[r2SCAN+rVV10] Fm-3m gold(111) covered by P4_2/mnm tantalum dioxide (100): separation work = 0.77 J/m², shortest nearest-neighbor distance across the interface = 2.58 angstrom, contact potential difference = -0.90 eV
[r2SCAN+rVV10] P-3m1 silicon ditelluride (0001) covered by P6_3/mmc lanthanum(0001): separation work = 2.42 J/m², shortest nearest-neighbor distance across the interface = 3.21 angstrom, contact potential difference = -1.71 eV
[r2SCAN+rVV10] tin(100) on a zirconium silicate (100) substrate (remark: this method failed a lab check: a work of adhesion's change between two substrates): ideal work of separation (W_sep) = 0.64 J/m², adhesion work (no more than twice the surface energy of the metal) = 0.64 J/m², θc = 86 degrees
[r2SCAN+rVV10] P6_3/mmc chromium antimonide (0001) covered by P6/mmm CoSn(10-10): separation work = 2.74 J/m², shortest nearest-neighbor distance across the interface = 2.48 angstrom, contact potential difference = 0.87 eV
[r2SCAN+rVV10] Pt(001) on BeO(10−10) (wurtzite structure) (remark: this method failed a lab check: a work of adhesion's change between two substrates): ideal work of separation (W_sep) = 0.92 J/m², adhesion work (no more than twice the surface energy of the metal) = 0.92 J/m², θc = 129 degrees
[r2SCAN+rVV10] P-62m tantalum nitride (10-11) covered by I4/mmm La2BiO2(103): separation work = 1.76 J/m², shortest nearest-neighbor distance across the interface = 2.03 angstrom, contact potential difference = -0.58 eV
[r2SCAN+rVV10] R-3m strontium cyanamide (01-12) covered by P4_2/mnm ruthenium dioxide (100) (remark: this method failed a lab check: work of separation): separation work = 0.90 J/m²
[r2SCAN+rVV10] P3_121 aluminum arsenate (01-12) covered by P4/mmm NbIr(101) (remark: this method failed a lab check: work of separation): separation work = 2.41 J/m²